DFT results

When a sheet of InGaSe2 (Cm) (3 layers) is calculated with PBE+D3(BJ), the cleavage energy is 0.3 J m⁻².
We ran DFT (PBE) on the (110) facet of Ni₂AlSb (Pmm2, orthorhombic) (thickness t = 4.8 Å) and found that its DOS within ~0.2 eV of EF is 0.694 states/eV per atom.